Within r2SCAN+SOC, tetragonal LaAu4Ga3 (P4/mmm) is found to have a D(E) averaged from about 0.4 eV below to about 0.4 eV above EF of 0.410 states/eV per atom.